| Crystal | System | Method | Remark | Result |
|---|---|---|---|---|
| clean (110) surface of tantalum | surface Ta atom (bonded to H and 10 Ta, and to 2 Si of the adsorbate; 0.1 Å above the adsorbate-free surface's top heavy atom) beside reacted Si2H6 (split into H2Si2 (on Ta) and 4 × H (on Ta)), coverage 0.81 per nm² | r2SCAN on r2SCAN+rVV10 geometries | other products may be lower | Bader charge on Ta in the ground state 0.39 e; Bader charge of Ta with the core hole (hole charge included) -0.40 e |
| clean monoclinic HfO₂(-111) surface | Ta atom (bonded to 5 N, and to O of the surface) of intact adsorbed Ta(NMe2)5, coverage 0.76 per nm² | r2SCAN on r2SCAN+rVV10 geometries | partly dissociated, with a bond stretched by over 18% | Bader charge on Ta in the ground state 2.66 e; Bader charge of Ta with the core hole (hole charge included) 2.38 e; Bader electron gain ΔN of the adsorbate in response to core ionization (overestimates the transferred charge) 0.28 |
| bare cubic TaN(100), distorted | surface Ta atom (bonded to 5 N, and to N of the adsorbate; 0.5 Å below the adsorbate-free surface's top heavy atom; one of 3 alike) beside intact adsorbed benzotriazole, coverage 0.65 per nm² | r2SCAN on r2SCAN+rVV10 geometries | the thin slab distorts; the surface is metastable, as it has a lower form | Bader charge on Ta in the ground state 1.97 e; Bader charge of Ta with the core hole (hole charge included) 1.49 e; initial-state ΔBE(Ta 4f7/2) range across like atoms (max − min) 0.28 eV |